First-principles data

SevenNet-0 (machine-learned potential) predicts that monoclinic Ba₂N₂H in C2/c (+1% biaxial strain in the (001) plane) has a lowest optical phonon at the zone centre (negative if imaginary) of 51.18 cm⁻¹.